First-principles data

## free-standing (001) slab of polar orthorhombic (Pca21) Hf0.5Zr0.5O2 with 6 cation layers, polar axis c, Hf and Zr in alternate planes, with 1 × (F⁻ added on the positive face and H⁺ added on the negative face) per 26 Å² cell
HSE06 on r2SCAN+rVV10 geometries results
remark: not checked against measurements; sensitive to the arrangement of H; the k-mesh can miss a band edge
bulk-based EA of the positively polarized surface: 1.76 eV
χ (bulk CBM, P⁻ surface): 1.70 eV

## free-standing (110) film of 8 cation layers cut from zinc blende (F-43m) ZnO, indexed on a 4.5 × 4.5 × 4.5 Å cell, bare
HSE06 on r2SCAN+rVV10 geometries results
remark: not checked against measurements; the k-mesh can miss a band edge
χ (bulk CBM, two-surface average): 4.63 eV

## a free-standing (-111) film of 2 cation layers cut from monoclinic (P21/c) ZrO2, bare
HSE06 on r2SCAN+rVV10 geometries results
remark: not checked against measurements; the k-mesh can miss a band edge
χ (bulk CBM, two-surface average): 2.45 eV

## isolated slab with 8 metal-atom layers built from bulk P42/nmc HfO2 in the (100) orientation, indexed on a 3.6 × 3.6 × 5.2 Å cell, with 4 H2O taken up on each face per 37 Å² cell
r2SCAN+rVV10 results
remark: not checked against measurements; it may have no barrier to the lower form; some molecules are loosely bound and turn easily; sensitive to the arrangement of H; only metastable; the k-mesh can miss a band edge
bulk-referenced EA on the higher-vacuum-level side of the slab: 2.18 eV
E_vac − E_CBM(bulk) at the face with the lower vacuum level: 1.60 eV